Simulation summary

r2SCAN molecular dynamics predicts that the recoil ejection of Si from the surface of 4H-SiC(000-1):H, one H per outermost C atom (primary knock-on atom Si, 1.70 Å deeper than the outermost atom, 4 Si–C bonds to the slab, directed along the normal toward vacuum, 0.98 nm² cell, 0 K) (remark: not checked against measurements) has an estimated final outward KE of ejected Si following a recoil of 17.81 eV of 0.24 eV and an estimated final outward KE of ejected Si following a recoil of 18.79 eV of 1.08 eV.